Computed values

When an O atom (neighbours Ga at 1.78 Å (which has 3 O), Ga at 1.85 Å (4 O); H at 2.20 Å; 2.04 Å from the defect) at an O vacancy with one H 3.7 Å away (charge 0; as H on metal; the missing O was bonded to 3 Ga; the metals nearest to the vacant site are Ga at 1.5 Å, Zn at 2.1 Å, Ga at 2.6 Å, Ga at 3.1 Å and In at 4.0 Å) in amorphous oxide with a metal composition of In:Ga:Zn = 1:4:1 is calculated with HSE06 on r2SCAN geometries (remark: a learned potential made the glass; this form is never the stable one in HSE06), the net s spin on the atom (in its PAW sphere) is 0.003 electrons and the net p spin on the atom (in its PAW sphere) is 0.082 electrons.
When an In atom (neighbours O at 2.10, 2.10, 2.19, 2.21, 2.22 and 2.35 Å; nearest metal In at 3.23 Å; 4.65 Å from the defect) at an O vacancy with one H 2.4 Å away (charge 0; as H on metal; the missing O was bonded to 2 In and 1 Zn; the metals nearest to the vacant site are In at 1.9 Å, In at 2.3 Å, Zn at 2.4 Å, In at 3.2 Å and Zn at 3.3 Å) in low-density amorphous InGaZnO4 (5.53 g/cm³) is calculated with r2SCAN meta-GGA (remark: a learned potential made the glass; this form is never the stable one in HSE06), the net s spin on the atom (in its PAW sphere) is 0.003 electrons, the net p spin on the atom (in its PAW sphere) is 0.000 electrons and the net d spin on the atom (in its PAW sphere) is 0.001 electrons.
When an In atom (neighbours O at 2.04, 2.06, 2.06 and 2.11 Å; nearest metal Zn at 2.91 Å; 5.27 Å from the defect) at an O vacancy with one H 4.3 Å away (charge 0; as H on metal; the missing O was bonded to 2 In and 2 Zn; the metals nearest to the vacant site are Zn at 1.9 Å, In at 2.1 Å, Zn at 2.2 Å, Zn at 2.6 Å and Zn at 3.2 Å) in amorphous oxide with a metal composition of In:Ga:Zn = 1:1:2 is calculated with HSE06 on r2SCAN geometries (remark: a learned potential made the glass; it may ionize in a larger cell; this form is never the stable one in HSE06), the net s spin on the atom (in its PAW sphere) is 0.003 electrons, the net p spin on the atom (in its PAW sphere) is 0.001 electrons and the net d spin on the atom (in its PAW sphere) is 0.000 electrons.
We ran LAK on r2SCAN geometries on an In atom (neighbours O at 2.15, 2.15, 2.18, 2.20, 2.26 and 2.41 Å; nearest metal Ga at 2.98 Å; 4.31 Å from the defect) at an O vacancy holding one H (charge 0; as H on metal; the missing O was bonded to 4 Ga; nearest metals Ga at 1.9 Å, Ga at 2.1 Å, Ga at 2.5 Å, Ga at 2.5 Å and Ga at 2.6 Å) in amorphous InGaO_x (In/Ga = 1/5) (remark: a learned potential made the glass; it may ionize in a larger cell; this form is never the stable one in HSE06) and found that its net s spin on the atom (in its PAW sphere) is 0.005 electrons, its net p spin on the atom (in its PAW sphere) is 0.001 electrons and its net d spin on the atom (in its PAW sphere) is 0.001 electrons.
When a Zn atom (neighbours O at 1.92, 1.96 and 2.02 Å; nearest metal Zn at 2.76 Å; 4.76 Å from the defect) with the most spin in its sphere at an O vacancy holding one H (charge 0; as H on metal; the missing O was bonded to 4 Zn; nearest metals Zn at 1.8 Å, Zn at 1.9 Å, Zn at 2.1 Å, Zn at 2.4 Å and Zn at 3.6 Å) in amorphous GaZnO_x (Ga/Zn = 1/5) is calculated with r2SCAN meta-GGA (remark: a learned potential made the glass; this form is never the stable one in HSE06), the net s spin on the atom (in its PAW sphere) is 0.089 electrons, the net p spin on the atom (in its PAW sphere) is 0.068 electrons and the net d spin on the atom (in its PAW sphere) is -0.003 electrons.
We ran LAK on r2SCAN geometries on an In atom (neighbours O at 2.07, 2.12, 2.17 and 2.22 Å; H at 1.94 Å; nearest metal In at 3.25 Å; 1.94 Å from the defect) at an O vacancy holding one H (charge 0; as H on metal; the missing O was bonded to 2 In, 1 Ga and 1 Zn; nearest metals Zn at 1.9 Å, Ga at 2.0 Å, In at 2.5 Å, In at 3.0 Å and In at 3.6 Å) in amorphous oxide with a metal composition of In:Ga:Zn = 3:2:1 (remark: a learned potential made the glass; it may ionize in a larger cell; this form is never the stable one in HSE06) and found that its net s spin on the atom (in its PAW sphere) is 0.017 electrons, its net p spin on the atom (in its PAW sphere) is 0.017 electrons and its net d spin on the atom (in its PAW sphere) is 0.003 electrons.
When an O atom (neighbours Ga at 1.86 Å (which has 4 O), Ga at 1.89 Å (3 O), Zn at 1.98 Å (4 O); 3.79 Å from the defect) at an O vacancy holding one H (charge 0; as H on metal; the missing O was bonded to 2 Ga and 1 Zn; nearest metals Ga at 1.8 Å, Ga at 1.9 Å, Zn at 3.3 Å, Ga at 3.3 Å and Ga at 3.3 Å) in amorphous Ga-Zn oxide (Ga:Zn = 2:1) is calculated with HSE06 on r2SCAN geometries (remark: a learned potential made the glass; the structure isn't a minimum in HSE06; it may ionize in a larger cell; this form is never the stable one in HSE06), the net s spin on the atom (in its PAW sphere) is 0.011 electrons and the net p spin on the atom (in its PAW sphere) is 0.052 electrons.
We ran r2SCAN meta-GGA on an In atom (neighbours O at 2.05, 2.10, 2.12 and 2.16 Å; nearest metal In at 3.13 Å; 2.19 Å from the defect) at an O vacancy (charge +1; the missing O was bonded to 3 In; nearest metals In at 2.2 Å, In at 2.3 Å, In at 2.8 Å, Zn at 3.6 Å and In at 3.7 Å) in amorphous In-Ga-Zn oxide (In:Ga:Zn = 10:1:1) (remark: a learned potential made the glass; it may ionize in a larger cell; this form is never the stable one in HSE06) and found that its net s spin on the atom (in its PAW sphere) is 0.030 electrons, its net p spin on the atom (in its PAW sphere) is 0.023 electrons and its net d spin on the atom (in its PAW sphere) is 0.012 electrons.
When a Zn atom (neighbours O at 1.92, 2.09 and 2.27 Å; nearest metal Zn at 2.65 Å; 3.43 Å from the defect) with the most spin in its sphere at an O vacancy holding one H (charge 0; as H on metal; the missing O was bonded to 2 Ga and 1 Zn; nearest metals Ga at 1.9 Å, Ga at 2.0 Å, Zn at 3.4 Å, Ga at 3.7 Å and Ga at 3.7 Å) in amorphous GaZnO_x (Ga/Zn = 1/1) is calculated with HSE06 on r2SCAN geometries (remark: a learned potential made the glass; this form is never the stable one in HSE06), the net s spin on the atom (in its PAW sphere) is 0.165 electrons, the net p spin on the atom (in its PAW sphere) is 0.074 electrons and the net d spin on the atom (in its PAW sphere) is -0.007 electrons.
We ran HSE06 on r2SCAN geometries on a Ga atom (neighbours O at 1.83, 1.86 and 1.92 Å; H at 1.59 Å; nearest metal Zn at 3.02 Å; 1.59 Å from the defect) at an O vacancy holding one H (charge 0; as H on metal; the missing O was bonded to 2 Ga and 2 Zn; nearest metals Ga at 1.8 Å, Ga at 2.1 Å, Zn at 2.5 Å, Zn at 2.9 Å and Zn at 2.9 Å) in amorphous oxide with a metal composition of In:Ga:Zn = 1:3:6 (remark: a learned potential made the glass; this form is never the stable one in HSE06) and found that its net s spin on the atom (in its PAW sphere) is 0.011 electrons, its net p spin on the atom (in its PAW sphere) is 0.014 electrons and its net d spin on the atom (in its PAW sphere) is 0.002 electrons.
When a Ga atom (neighbours O at 1.82, 1.84, 1.87 and 1.87 Å; nearest metal Ga at 3.09 Å; 4.13 Å from the defect) at an O vacancy holding one H (charge 0; as H on metal; the missing O was bonded to 3 Ga; nearest metals Ga at 1.7 Å, Ga at 2.5 Å, Ga at 2.7 Å, Ga at 3.2 Å and Ga at 3.7 Å) in am-Ga2O3 is calculated with LAK on r2SCAN geometries (remark: a learned potential made the glass; this form is never the stable one in HSE06), the net s spin on the atom (in its PAW sphere) is 0.004 electrons, the net p spin on the atom (in its PAW sphere) is 0.003 electrons and the net d spin on the atom (in its PAW sphere) is 0.001 electrons.
When an H atom (neighbours In at 1.79 Å (which has 4 O), In at 2.27 Å (5 O); nearest O at 2.29 and 2.72 Å) at an O vacancy holding one H (charge 0; as H on metal; the missing O was bonded to 4 In; nearest metals In at 2.0 Å, In at 2.3 Å, In at 2.4 Å, Ga at 3.4 Å and Ga at 3.6 Å) in amorphous InGaO_x (In/Ga = 1/2) is calculated with r2SCAN meta-GGA (remark: a learned potential made the glass; it may ionize in a larger cell; this form is never the stable one in HSE06), the net s spin on the atom (in its PAW sphere) is 0.007 electrons.